Calculated properties

rhombohedral NaLiTaNbO$_6$ (R3, #146)
functional: MACE-MPA-0 (machine-learned potential)
G$_{VRH}$: 56.50 GPa
VRH Young's modulus: 142.2 GPa
C$_{11}$: 182.2 GPa
C$_{12}$: 49.24 GPa
C$_{13}$: 56.74 GPa
C$_{33}$: 195.2 GPa

In2GaAsSb2 (Imm2), (010) surface, 19.9 Å film
functional: PBEsol
surface energy γ: 0.47 J/m2

(110) tetragonal Mn-Co-Pd compound Mn$_2$CoPd surface (P4/mmm, #123), film 6.2 angstroms in thickness
functional: r2SCAN
D(E) averaged from about 0.2 eV below to about 0.2 eV above E$_F$: 0.549 states/eV per atom
DOS spin polarization near E$_F$: -2.69 %
maximum atom-resolved spin moment: 3.974 μ_B

(110) chalcopyrite CuInSe$_2$ surface (I$\bar{4}$2d, #122), film 8.2 angstroms in thickness
functional: rVV10
remark: doubtful: it includes the strain energy of another functional's geometry
surface energy γ: 0.52 J/m2